First-principles data

With HSE06-D3(BJ)//r2SCAN+rVV10, we obtain for the reaction O-H* + WCl5 → O-WCl4* + HCl (first ligand exchange) on low-cristobalite SiO2(101) with 4.9 single silanol groups per square nanometre (1.63 nm² cell) (remark: r2SCAN+rVV10 missed its lab check on barriers; a higher saddle may lie on the way; no saddle was found) a ΔE‡ (from the start of the path) of 0.58 eV and a maximum uphill energy along the full pathway through desorption, from any state to any later one of 0.58 eV. Calculations on the reaction Hacac → C5H8O2* (in which the surface's Si-Si bond parts; Hacac = acetylacetone (enol)) on H-passivated Si(100)-2×1 with each dimer atom bonded to one H (1.18 nm² cell) with optB88-vdW//r2SCAN+rVV10 (remark: r2SCAN+rVV10 missed its lab check on barriers) yield an activation barrier relative to the adsorbed state of 1.43 eV and an apparent activation energy relative to the separated reactants of 0.91 eV.